Crystal & Space group & Case & Method & Ionization energy [eV] \\
\hline
indium nitride (InN) & F$\bar{4}$3m, #216 & (110) face, 5.3 Å thick & DFT-PBEsol & 5.22 \\